When tetragonal Sc₅Ga₂Te (I4/mcm) is calculated with DFT (r2SCAN), the states at the Fermi level per eV per atom of its element (Sc 3d) is 0.98, the states at the Fermi level per eV per atom of its element (Ga 4s) is 0.007, the states at the Fermi level per eV per atom of its element (Ga 4p) is 0.16, the states at the Fermi level per eV per atom of its element (Te 5s) is 0.007 and the states at the Fermi level per eV per atom of its element (Te 5p) is 0.031.

We ran DFT (r2SCAN) on ScAuZn2 (Fm-3m) and found that its states at the Fermi level per eV per atom of its element (Sc 3d) is 0.65, its states at the Fermi level per eV per atom of its element (Au 5d) is 0.10 and its states at the Fermi level per eV per atom of its element (Zn 3d) is 0.006.

We ran DFT (r2SCAN) on rhombohedral iron monoaluminide (FeAl) (R-3m) and found that its states at the Fermi level per eV per atom of its element (Fe 3d) is 0.88 and its states at the Fermi level per eV per atom of its element (Al 3p) is 0.16.

When La3Ni2In3 (P-62m) is calculated with DFT (r2SCAN), the states at the Fermi level per eV per atom of its element (La 5d) is 0.73, the states at the Fermi level per eV per atom of its element (La 4f) is 0.11, the states at the Fermi level per eV per atom of its element (Ni 3d) is 0.38, the states at the Fermi level per eV per atom of its element (In 5s) is 0.036 and the states at the Fermi level per eV per atom of its element (In 5p) is 0.68.

We ran DFT (r2SCAN) on monoclinic NiIrGa (C2/m) and found that its states at the Fermi level per eV per atom of its element (Ni 3d) is 0.62, its states at the Fermi level per eV per atom of its element (Ir 5d) is 0.50, its states at the Fermi level per eV per atom of its element (Ga 4s) is 0.021 and its states at the Fermi level per eV per atom of its element (Ga 4p) is 0.12.

We ran DFT (r2SCAN) on tetragonal La₂Pd₃AgAl₄ (P-4m2) and found that its states at the Fermi level per eV per atom of its element (La 5d) is 1.12, its states at the Fermi level per eV per atom of its element (La 4f) is 0.094, its states at the Fermi level per eV per atom of its element (Pd 4d) is 0.23, its states at the Fermi level per eV per atom of its element (Ag 4d) is 0.085 and its states at the Fermi level per eV per atom of its element (Al 3p) is 0.77.

We ran DFT (r2SCAN) on tetragonal Fe₄Ni₄Rh₅ (I4/m) and found that its states at the Fermi level per eV per atom of its element (Fe 3d) is 0.39, its states at the Fermi level per eV per atom of its element (Ni 3d) is 0.65 and its states at the Fermi level per eV per atom of its element (Rh 4d) is 0.61.

When tetragonal HfPd₅Cu₂ (I4/mmm) is calculated with DFT (r2SCAN), the states at the Fermi level per eV per atom of its element (Hf 5d) is 0.24, the states at the Fermi level per eV per atom of its element (Pd 4d) is 0.067 and the states at the Fermi level per eV per atom of its element (Cu 3d) is 0.070.

We ran DFT (r2SCAN) on La6PaO12 (R-3) and found that its states at the Fermi level per eV per atom of its element (La 5d) is 0.035, its states at the Fermi level per eV per atom of its element (La 4f) is 0.082, its states at the Fermi level per eV per atom of its element (Pa 6d) is 0.008, its states at the Fermi level per eV per atom of its element (Pa 5f) is 0.10 and its states at the Fermi level per eV per atom of its element (O 2p) is 0.74.

We ran DFT (r2SCAN) on rhombohedral Zr₂IrZn₁₆ (R3m) and found that its states at the Fermi level per eV per atom of its element (Zr 4d) is 0.89, its states at the Fermi level per eV per atom of its element (Ir 5d) is 0.43 and its states at the Fermi level per eV per atom of its element (Zn 3d) is 0.007.

We ran DFT (r2SCAN) on B19 MoIr and found that its states at the Fermi level per eV per atom of its element (Mo 4d) is 0.71 and its states at the Fermi level per eV per atom of its element (Ir 5d) is 0.42.

When tetragonal SmCoSb₂ (P4/nmm) is calculated with DFT (r2SCAN), the states at the Fermi level per eV per atom of its element (Sm 5d) is 0.32, the states at the Fermi level per eV per atom of its element (Co 3d) is 0.57, the states at the Fermi level per eV per atom of its element (Sb 5s) is 0.030 and the states at the Fermi level per eV per atom of its element (Sb 5p) is 0.25.

We ran DFT (r2SCAN) on Rb2CmNb2O7 (Cmcm) and found that its states at the Fermi level per eV per atom of its element (Cm 6d) is 0.020, its states at the Fermi level per eV per atom of its element (Cm 5f) is 0.077, its states at the Fermi level per eV per atom of its element (Nb 4d) is 0.34 and its states at the Fermi level per eV per atom of its element (O 2p) is 0.021.

When orthorhombic Mg₈Ga₃Sn₂ (Cmmm) is calculated with DFT (r2SCAN), the states at the Fermi level per eV per atom of its element (Ga 4s) is 0.086, the states at the Fermi level per eV per atom of its element (Ga 4p) is 0.58, the states at the Fermi level per eV per atom of its element (Sn 5s) is 0.016 and the states at the Fermi level per eV per atom of its element (Sn 5p) is 0.44.

We ran DFT (r2SCAN) on rhombohedral Sr₂CaZn₉ (R-3m) and found that its states at the Fermi level per eV per atom of its element (Sr 4d) is 0.74, its states at the Fermi level per eV per atom of its element (Ca 3d) is 0.64 and its states at the Fermi level per eV per atom of its element (Zn 3d) is 0.008.

When tetragonal Sr₂Rh₃IrSb₄ (P-4m2) is calculated with DFT (r2SCAN), the states at the Fermi level per eV per atom of its element (Sr 4d) is 0.33, the states at the Fermi level per eV per atom of its element (Rh 4d) is 0.51, the states at the Fermi level per eV per atom of its element (Ir 5d) is 0.69, the states at the Fermi level per eV per atom of its element (Sb 5s) is 0.044 and the states at the Fermi level per eV per atom of its element (Sb 5p) is 0.32.

When monoclinic Ca₈CuN₂ (C2/m) is calculated with DFT (r2SCAN), the states at the Fermi level per eV per atom of its element (Ca 3d) is 0.41, the states at the Fermi level per eV per atom of its element (Cu 3d) is 0.030 and the states at the Fermi level per eV per atom of its element (N 2p) is 0.082.

When tetragonal Y₂Au₄Ga₃Ge (P-4m2) is calculated with DFT (r2SCAN), the states at the Fermi level per eV per atom of its element (Y 4d) is 0.72, the states at the Fermi level per eV per atom of its element (Au 5d) is 0.11, the states at the Fermi level per eV per atom of its element (Ga 4s) is 0.061, the states at the Fermi level per eV per atom of its element (Ga 4p) is 0.40, the states at the Fermi level per eV per atom of its element (Ge 4s) is 0.075 and the states at the Fermi level per eV per atom of its element (Ge 4p) is 0.28.

We ran DFT (r2SCAN) on Rb2In7Bi (P-4m2) and found that its states at the Fermi level per eV per atom of its element (In 5s) is 0.062, its states at the Fermi level per eV per atom of its element (In 5p) is 0.42, its states at the Fermi level per eV per atom of its element (Bi 6s) is 0.094 and its states at the Fermi level per eV per atom of its element (Bi 6p) is 0.44.

When tetragonal Sr₂YMn₃O₈ (P4/mmm) is calculated with r2SCAN+U, the states at the Fermi level per eV per atom of its element (Sr 4d) is 0.002, the states at the Fermi level per eV per atom of its element (Y 4d) is 0.010, the states at the Fermi level per eV per atom of its element (Mn 3d) is 0.26 and the states at the Fermi level per eV per atom of its element (O 2p) is 0.062.

When rhombohedral Nb₂V₃Ga (R-3m) is calculated with DFT (r2SCAN), the states at the Fermi level per eV per atom of its element (Nb 4d) is 0.77, the states at the Fermi level per eV per atom of its element (V 3d) is 1.22, the states at the Fermi level per eV per atom of its element (Ga 4s) is 0.013 and the states at the Fermi level per eV per atom of its element (Ga 4p) is 0.13.

When hexagonal HfCoAl (P-62m) is calculated with DFT (r2SCAN), the states at the Fermi level per eV per atom of its element (Hf 5d) is 0.59, the states at the Fermi level per eV per atom of its element (Co 3d) is 0.57 and the states at the Fermi level per eV per atom of its element (Al 3p) is 0.40.

When hexagonal Gd₇Pt₃ (P6₃mc) is calculated with DFT (r2SCAN), the states at the Fermi level per eV per atom of its element (Gd 5d) is 0.62, the states at the Fermi level per eV per atom of its element (Gd 4f) is 0.029 and the states at the Fermi level per eV per atom of its element (Pt 5d) is 0.082.

We ran DFT (r2SCAN) on NdFe2Ge2 (I4/mmm) and found that its states at the Fermi level per eV per atom of its element (Nd 5d) is 0.37, its states at the Fermi level per eV per atom of its element (Fe 3d) is 0.64, its states at the Fermi level per eV per atom of its element (Ge 4s) is 0.015 and its states at the Fermi level per eV per atom of its element (Ge 4p) is 0.16.

When orthorhombic AuGeTe (Pca2₁) is calculated with DFT (r2SCAN), the states at the Fermi level per eV per atom of its element (Au 5d) is 0.22, the states at the Fermi level per eV per atom of its element (Ge 4s) is 0.15, the states at the Fermi level per eV per atom of its element (Ge 4p) is 0.35, the states at the Fermi level per eV per atom of its element (Te 5s) is 0.028 and the states at the Fermi level per eV per atom of its element (Te 5p) is 0.60.

We ran DFT (r2SCAN) on monoclinic Sr₂MgRuO₆ (C2/m) and found that its states at the Fermi level per eV per atom of its element (Sr 4d) is 0.063, its states at the Fermi level per eV per atom of its element (Ru 4d) is 1.38 and its states at the Fermi level per eV per atom of its element (O 2p) is 0.35.

We ran DFT (r2SCAN) on tetragonal Ni₉GaSb₂ (P4/mmm) and found that its states at the Fermi level per eV per atom of its element (Ni 3d) is 0.41, its states at the Fermi level per eV per atom of its element (Ga 4s) is 0.005, its states at the Fermi level per eV per atom of its element (Ga 4p) is 0.094, its states at the Fermi level per eV per atom of its element (Sb 5s) is 0.007 and its states at the Fermi level per eV per atom of its element (Sb 5p) is 0.25.

We ran DFT (r2SCAN) on Sr3Ir2Sn4 (C2/m) and found that its states at the Fermi level per eV per atom of its element (Sr 4d) is 0.45, its states at the Fermi level per eV per atom of its element (Ir 5d) is 0.59, its states at the Fermi level per eV per atom of its element (Sn 5s) is 0.040 and its states at the Fermi level per eV per atom of its element (Sn 5p) is 0.40.

When orthorhombic Ca₃Rh (Cmcm) is calculated with r2SCAN+rVV10, the states at the Fermi level per eV per atom of its element (Ca 3d) is 0.42 and the states at the Fermi level per eV per atom of its element (Rh 4d) is 0.28.

When La2CuSi (Amm2) is calculated with DFT (r2SCAN), the states at the Fermi level per eV per atom of its element (La 5d) is 0.88, the states at the Fermi level per eV per atom of its element (La 4f) is 0.072, the states at the Fermi level per eV per atom of its element (Cu 3d) is 0.082 and the states at the Fermi level per eV per atom of its element (Si 3p) is 0.26.

When tetragonal SrRh₂Sb₂ (P4/nmm) is calculated with DFT (r2SCAN), the states at the Fermi level per eV per atom of its element (Sr 4d) is 0.37, the states at the Fermi level per eV per atom of its element (Rh 4d) is 0.59, the states at the Fermi level per eV per atom of its element (Sb 5s) is 0.045 and the states at the Fermi level per eV per atom of its element (Sb 5p) is 0.36.

When Ba3Pt7Ag2 (R-3m) is calculated with DFT (r2SCAN), the states at the Fermi level per eV per atom of its element (Ba 5d) is 0.16, the states at the Fermi level per eV per atom of its element (Pt 5d) is 0.44 and the states at the Fermi level per eV per atom of its element (Ag 4d) is 0.052.